DFT results

formula & symmetry & case & functional & remark & result \\
\hline
TlSnF$_{7}$ (thallium tin fluoride) & P2$_{1}$/c & - & r2SCAN & - & compression modulus 50 GPa \\
Ga2SnCl8 & C2/m & - & r2SCAN+rVV10 shifted to the HSE06 gap & - & direct absorption onset at α = 1 μm⁻¹ 4.52 eV; calculated absorption onset relative to the band gap 0.13 eV; direct absorption onset at α = 10 μm⁻¹ 4.60 eV; α$_{dir}$(589 nm) 0.00 per μm; ideal PCE at 0.5 μm absorber thickness (direct transitions only) 0.0 % \\
LaRhIr$_{2}$Ga$_{4}$ intermetallic & R$\bar{3}$m & - & r2SCAN & - & volume 17.3 A^3/atom \\
Sc$_{3}$NiRu$_{2}$ intermetallic & Cmmm & ruthenium-99 Mössbauer spectra & r2SCAN & - & Ru isomer shift δ (vs. Ru metal) -0.10 mm/s; quadrupolar coupling constant at the Ru nucleus -0.16 mm/s; V$_{zz}$ at the Ru nucleus -2.09 ×10²¹ V/m²; asymmetry parameter of the electric field gradient at Ru 0.47 \\
dirhenium heptoxide & P2$_{1}$2$_{1}$2$_{1}$ & - & r2SCAN+rVV10 shifted to the HSE06 gap & - & direct absorption onset at α = 1 μm⁻¹ 4.18 eV; calculated absorption onset relative to the band gap 0.04 eV; direct absorption onset at α = 10 μm⁻¹ 4.45 eV; α$_{dir}$(589 nm) 0.00 per μm; ideal PCE at 0.5 μm absorber thickness (direct transitions only) 0.0 % \\
Na2Hf2SnTe6 & C2/m & - & r2SCAN+rVV10 & - & E$_{f}$ -0.90 eV per atom \\
Na2Ca2IrO6 & C2/m & - & r2SCAN & - & formation energy relative to the convex hull 55 meV atom⁻¹; atomization energy per atom 4.75 eV per atom; density 4.46 g/cm^3; SOC-corrected formation energy -1.988 eV per atom \\
Rb$_{3}$NpPu$_{2}$S$_{6}$ (rubidium neptunium plutonium sulfide) & C2/m & - & r2SCAN+rVV10 & - & Pu 5f electron count per atom (filled states) 5.3; occupied Pu 5f band centre relative to the VBM -0.82 eV; S 3p electron count per atom (filled states) 4.7; occupied S 3p band centre relative to the VBM -3.00 eV \\
UIrB$_{3}$ (uranium iridium boride) & P6$_{3}$/mmc & - & r2SCAN & - & average interband ε₂ between 800 and 2500 nm 23 \\
TlSrPuCl6 & P-31c & - & r2SCAN+U & - & E$_{VBM}$ − E$_{VBM}$(opposite spin) 1.07 eV; absolute difference between majority- and minority-spin CBM energies 1.65 eV \\
TiFeGa$_{2}$ intermetallic & P4/mmm & - & r2SCAN & - & L* 74; color coordinate a* 4; CIE b* 3; C*$_{ab}$ 5 \\
V$_{2}$Pd$_{3}$Pt intermetallic & Pmm2 & - & r2SCAN & - & V 3d electron count per atom (filled states) 3.7; vanadium 3d band centre (filled states only, Fermi level at zero) -1.86 eV; Pd 4d electron count per atom (filled states) 9.2; palladium 4d band centre (filled states only, Fermi level at zero) -3.37 eV; Pt 5d electron count per atom (filled states) 8.9; platinum 5d band centre (filled states only, Fermi level at zero) -3.76 eV \\
tetrafluorobenzoquinone & P2$_{1}$/c & - & r2SCAN+SOC & - & band gap E$_{g}$ including spin-orbit coupling (r2SCAN) 1.79 eV \\
Ca2Al(OH)6I·2H2O & P1 & - & r2SCAN+rVV10 & - & average atomic basin volume of calcium from Bader analysis 11.6 Å³; average atomic basin volume of aluminum from Bader analysis 3.2 Å³; average atomic basin volume of oxygen from Bader analysis 16.7 Å³; average atomic basin volume of hydrogen from Bader analysis 3.0 Å³; average atomic basin volume of iodine from Bader analysis 51.3 Å³ \\
K2SnSbH & P21/m & 119Sn Mössbauer spectrum & r2SCAN+rVV10 & - & Sn isomer shift δ (vs. CaSnO$_{3}$ or SnO$_{2}$) 2.24 mm/s; Mössbauer quadrupole splitting of tin 1.35 mm/s; V$_{zz}$ at the Sn nucleus -16.3 ×10²¹ V/m²; asymmetry parameter of the electric field gradient at Sn 0.09 \\
RbNa6Hg4 & P-6m2 & - & r2SCAN & - & unscreened Drude plasma frequency ħω_p 2.41 eV; minimum unscreened plasma energy over polarizations 2.13 eV; lowest-energy plasmon 3.61 eV; width Δ(ħω) of the transparency band above the plasmon 0.23 eV; localized surface plasmon resonance quality factor −ε$_{1}$/ε$_{2}$ at 633 nm 1.7; solar absorptance at zero transmittance 27 % \\
Zr$_{3}$C$_{2}$ (zirconium carbide) & Fddd & - & r2SCAN & - & rigidity modulus 112 GPa; Young's modulus E 273 GPa; Poisson's ratio σ 0.22; density 6.28 g/cm^3; B 162 GPa; A$_{U}$ 0.06 \\
SrCa$_{2}$Pd$_{8}$Pt intermetallic & R$\bar{3}$m & - & r2SCAN & metallic, and in good metals electrons carry most of the heat & bulk modulus divided by modulus of rigidity 2.69; longitudinal speed of sound 4.42 km s⁻¹; transverse sound velocity 2.21 km s⁻¹; average sound velocity 2.48 km s⁻¹; Debye temperature (Θ$_{D}$) 278 K; minimal lattice thermal conductivity (k$_{min}$) 0.70 W/m-K \\
MnSbS$_{2}$Cl & Pnma & - & HSE06 & - & calculated E$_{gap}$ 2.55 eV \\
K$_{2}$TiH$_{2}$F$_{8}$ & P2$_{1}$/c & - & r2SCAN & - & formation energy relative to the convex hull 1 meV atom⁻¹; atomization energy per atom 4.35 eV per atom; density 2.58 g/cm^3 \\
CaYPd$_{5}$As$_{2}$ (calcium yttrium palladium arsenide) & P4/mmm & - & r2SCAN & - & imaginary part of the dielectric constant due to interband transitions at 3 eV 10; imaginary part of the dielectric constant due to interband transitions at 5 eV 5.7 \\
Zr10Sn7 & P-31m & - & r2SCAN & - & plasma frequency 2.17 eV; rms band velocity at the Fermi level 2.74 ×10⁵ m/s; ρ$_{0λ}$ product 30.8 ×10⁻¹⁶ Ω m²; smallest principal plasma frequency 1.60 eV; maximum plasma frequency 2.99 eV; resistivity–mean free path product along the best axis 17.7 ×10⁻¹⁶ Ω m² \\
NiAuIn$_{4}$ intermetallic & P4/mmm & - & r2SCAN & - & calculated E$_{gap}$ 0.00 eV \\
tricobalt boride & Cmcm & - & r2SCAN & - & imaginary part of the dielectric constant due to interband transitions at 0.5 eV 59; imaginary part of the dielectric constant due to interband transitions at 0.75 eV 51; imaginary part of the dielectric constant due to interband transitions at 1 eV 42; imaginary part of the dielectric constant due to interband transitions at 1.25 eV 29; imaginary part of the dielectric constant due to interband transitions at 1.5 eV 23; imaginary part of the dielectric constant due to interband transitions at 2 eV 20 \\
Rb$_{3}$Na$_{2}$PuF$_{9}$ (rubidium sodium plutonium fluoride) & P$\bar{3}$m1 & - & r2SCAN+U & - & E$_{VBM}$ − E$_{VBM}$(opposite spin) 0.00 eV; absolute difference between majority- and minority-spin CBM energies 0.99 eV \\
Mn$_{2}$TiSnO$_{6}$ (manganese titanium tin oxide) & R3 & - & r2SCAN+U & - & on-site magnetic moment m_Ti 0.03 μ_B \\
Zr$_{3}$PtAl$_{3}$ intermetallic & Cmcm & - & r2SCAN & - & rigidity modulus 64.6 GPa; Young's modulus E 166 GPa; Poisson's ratio σ 0.29; density 6.93 g/cm^3; B 129 GPa; A$_{U}$ 2.2 \\
Ba$_{3}$SrMo$_{2}$O$_{9}$ (barium strontium molybdenum oxide) & P$\bar{3}$m1 & - & r2SCAN+U shifted to the HSE06 gap & - & ordinary index n$_{o}$ at 589 nm (E ⊥ c) 2.14; n (E ∥ c, λ = 589 nm) 2.30 \\
PmY2In3Te6 & C2/m & - & HSE06 & 4f levels left out & calculated minimum direct energy gap 1.02 eV \\
Cs3Zn2CoF9 & R-3m & - & r2SCAN+U & - & magnetization 0.14 T \\
Li$_{2}$AgPuBr$_{8}$ (lithium silver plutonium bromide) & P$\bar{1}$ & - & r2SCAN+rVV10 & - & m*$_{h}$ (∥ [1$\bar{1}$0]) 0.16 m_0; hole effective mass at 8° from the normal to the ab plane 6.1 m_0; hole mass along an axis tilted 8° from [110] 41 m_0 \\
Ni$_{5}$SnS$_{2}$ (nickel tin sulfide) & I4/mmm & - & r2SCAN+rVV10 & - & logarithmic derivative of the magnetic moment with respect to volume 1.52; B 53.7 GPa \\